Calculated properties

* fluorite-type strontium dichloride (space group Fm-3m), +0.75% shear strain between [110] and [001]: GGA-PBE energy relative to the unstrained structure 0.054 meV/atom, shearing stress 0.065 GPa